Computed values

PtSnSe4 in P2/m, +0.5% biaxial strain in the (100) plane; r²SCAN+D3(BJ); first-shell Sn bond distance (max.): 2.712 angstrom; strain perpendicular to the (100) plane: -0.723 %
SnZn2SiO6 in R3, +2.4% biaxial strain in the (0001) plane, other dimensions held; PBE; average electron effective mass: 0.23 m_0
AgSbOS in P3m1; PBEsol; formation energy per atom: -0.41 eV/atom
ordered Sc0.8In0.2N in C2/m, +2% uniaxial strain along [100]; PBEsol; strain-induced change in total energy: 5.006 meV/atom; uniaxial stress (+ tensile, − compressive): 7.190 GPa
Zn2TeSe in P-4m2, -0.5% biaxial strain in the (100) plane; HSE06@PBE; theoretical direct band gap: 1.698 eV; vs experimental value: unstrained ZnSe0.5Te0.5 (alloy, F-43m): band gap = 2.12 eV
Mo4Ti4C5 in Cm; PET-OMAD-S (machine-learned potential); formation energy per atom: -0.54 eV/atom
Li2GeO3 in Cmc21, +1% biaxial strain in the (010) plane, other dimensions held; r2SCAN (remark: doubtful); hole effective mass (harmonic mean over directions): 2.943 m_0
ordered W0.5Mo0.5N in P3m1; SCAN (remark: doubtful: it includes the strain energy of another functional's geometry); formation energy per atom: -0.33 eV/atom
TiSiC2 in P3m1; GW (G0W0@PBE); theoretical direct band gap: 1.405 eV
lacunar spinel AlMo4S8 in F-43m, at 1.5 GPa; AM05; density of states within about 0.4 eV of the Fermi energy: 0.522 states/eV per atom
Zn2GeSiN4 in Pc, +2% uniaxial strain along [001], other dimensions held; PBEsol; hole effective mass (harmonic mean over directions): 0.718 m_0; strain-induced change in total energy: 4.382 meV/atom; uniaxial stress (+ tensile, − compressive): 6.690 GPa
cubic perovskite SnKI3; r2SCAN (remark: doubtful: the k-mesh, or the interpolation on it, may be too coarse); min. optical phonon freq. at Γ (imag. as negative): -46.94 cm^-1
W2S3Se in P-3m1, +2.4% biaxial strain in the (0001) plane; PBE+D3(BJ); a: 3.260 angstrom; cell parameter along the c axis: 24.43 angstrom; ρ: 8.016 g/cm^3; average nearest-neighbour interatomic distance: 2.446 angstrom; shortest Se nearest-neighbour distance: 2.537 angstrom; first-shell Se bond distance (max.): 2.537 angstrom
t-HfO2; PBE; bulk elastic modulus: 180 GPa; vs experimental value: HfO2 (PbCl2 type, Pnma): bulk modulus = 340 GPa
CdNiPd2 in Pmm2, spins ferromagnetic; PBE; magnetic moment per atom: 0.10 μ_B/atom
MoW2Si6 in C222, +1.6% biaxial strain in the (001) plane; PET-MAD-S 1.6 (machine-learned potential); strain-induced change in total energy: 8.148 meV/atom; mean in-plane stress σ∥ (positive = tensile): 5.960 GPa